DFT results

We ran PBEsol+DMFT on HfPtNiCu (Pmmm) and found that its maximum dynamically screened moment of a d shell in the paramagnetic state is 0.068 Bohr magnetons, its max. instantaneous d moment is 1.024 Bohr magnetons and its quasi-particle mass in units of the bare band mass is 1.083.
When VMo4 (R-3m) is calculated with PBEsol+DMFT, the maximum dynamically screened moment of a d shell in the paramagnetic state is 0.126 Bohr magnetons, the max. instantaneous d moment is 1.831 Bohr magnetons and the quasi-particle mass in units of the bare band mass is 1.139.